With PBEsol, we obtain for monoclinic Cs3GaAs2 [#15] a harmonic mean of the directional hole effective masses of 1.520 m_e and a highest zone-center phonon frequency of the computed cell of 374.0 cm⁻¹.
Calculations on monoclinic CaY3Zr2N6 [#12] with PBEsol yield an E_form of -1.79 eV per atom.